Simulation summary

[r²SCAN] Al24Sr16O48TeSe3 (No. 216): volume per atom = 18 Å^3/atom